First-principles data

formula; case; theory; remark; result
amorphous SiO2 with 4.1 OH/nm²; "reaction [C7H5O2]* + Ru(tmm)(CO)3 → [C7H5O2]Ru(tmm)(CO)2* + CO (Ru(tmm)(CO)3 = tricarbonyl(trimethylenemethane)ruthenium) at a full inhibitor layer of benzoic acid (bound by PhCOOH + OH* → C7H5O2* + H2O; 3.4 per nm²), A = 1.45 nm², P = 10 Pa"; transition-state theory on r2SCAN+rVV10; "not checked against measurements; one patch of a glass that a learned potential made; the slab has a lower form; with estimated vibrations"; "log10(r_net / s⁻¹) per site at 150 °C, competing reactions neglected -18.6; log10(r_net / s⁻¹) per site at 250 °C, competing reactions neglected -15.4; log10(r_net / s⁻¹) per site at 350 °C, competing reactions neglected -13.2"
non-crystalline HfO2 with 6.7 OH nm⁻², on which O-H* + MoO2Br2 → O-MoO2Br* + HBr has taken place; reaction MoO2Br* + H2 → MoHOBr(OH)*, supercell area of 1.19 nm²; r2SCAN+rVV10; "not checked against measurements; one patch of a glass that a learned potential made"; "activation barrier from the adsorbed state 1.48 eV; ΔETS (vs. separated reactants) 1.34 eV; reaction energy from the separated reactants to the adsorbed products 0.50 eV"
clean (0001) facet of Ru; "bis(cyclopentadienyl)cobalt adsorbed on a full inhibitor layer of butanethiol (bound by BuSH → C4H9S* + ½ H2; 5.7 per nm²), less one molecule per cell,, supercell area of 1.57 nm²"; transition-state theory on r2SCAN+rVV10; "not checked against measurements; with estimated vibrations"; "Arrhenius activation energy of molecular desorption at 250 °C 0.42 eV; log10 of the attempt frequency for molecular desorption in s⁻¹ at 250 °C 16.5; log10 k_des (k_des in s⁻¹) for desorption of the intact molecule at 150 °C 11.4; log10 k_des (k_des in s⁻¹) for desorption of the intact molecule at 250 °C 12.4; log10 k_des (k_des in s⁻¹) for desorption of the intact molecule at 350 °C 13.1"
clean TiN(100) surface; "reaction Mn(iPr-amd)2 → Mn(iPr-amd)* + iPr-amd* (Mn(iPr-amd)2 = bis(N,N'-diisopropylacetamidinato)manganese) at a full inhibitor layer of aniline (bound by aniline → C6H6N* + ½ H2; 4.5 per nm²), less one molecule per cell,, supercell area of 1.78 nm²"; optB88-vdW//r2SCAN+rVV10; "not checked against measurements; a surface atom is drawn up, over an unknown barrier; the top may be a constrained point on the way into the layer"; "ΔETS (vs. separated reactants) 3.54 eV; ΔETS = ETS(with inhibitor) − ETS(without inhibitor), best site on each surface 5.21 eV"
bare W(110); "reaction Hf(OtBu)4 → Hf(OtBu)3* + OtBu* (Hf(OtBu)4 = tetrakis(tert-butoxo)hafnium) at a full inhibitor layer of butanethiol (bound by BuSH → C4H9S* + ½ H2; 6.1 per nm²), 1.48 nm² cell, gas at 10 Pa"; transition-state theory on r2SCAN+rVV10; "not checked against measurements; a surface atom is drawn up, over an unknown barrier; from a constrained structure, not a true saddle; the final products' energy is unknown; with estimated vibrations"; "log10(r_net / s⁻¹) per site at 150 °C, competing reactions neglected -119.6; log10(r_net / s⁻¹) per site at 250 °C, competing reactions neglected -98.2; log10(r_net / s⁻¹) per site at 350 °C, competing reactions neglected -83.6"
bare WC(0001), ending in W; tricarbonyl(2,3-dimethylbutadiene)ruthenium adsorbed, 0.88 nm² cell; rev-vdW-DF2//r2SCAN+rVV10; not checked against measurements; molecular adsorption energy (negative if bound) -5.17 eV
clean (111) facet of Cu; "reaction Ru(tmm)(CO)3 → Ru(CO)3* + tmm* (Ru(tmm)(CO)3 = tricarbonyl(trimethylenemethane)ruthenium) at a full inhibitor layer of p-toluidine (bound by toluidine → C7H8N* + ½ H2; 4.0 per nm²), supercell area of 1.48 nm²"; rev-vdW-DF2//r2SCAN+rVV10; "not checked against measurements; a surface atom is drawn up, over an unknown barrier; from a constrained structure, not a true saddle; its electronic state is in doubt"; "ΔETS (vs. separated reactants) 3.48 eV; activation barrier from the adsorbed state 3.84 eV; ΔETS = ETS(with inhibitor) − ETS(without inhibitor), best site on each surface 3.49 eV"
Al2O3 (amorphous, 7.2 surface F per nm²); "reaction HfCl4 → HfCl3* + Cl* at a full inhibitor layer of aniline (bound by aniline → aniline*; 0.9 per nm²), supercell area of 1.11 nm²"; ωB97M-V//r2SCAN+rVV10; "not checked against measurements; one patch of a glass that a learned potential made; the slab has a lower form"; "ΔETS (vs. separated reactants) -1.31 eV; activation barrier from the adsorbed state 0.24 eV; ΔETS = ETS(with inhibitor) − ETS(without inhibitor), best site on each surface 0.20 eV"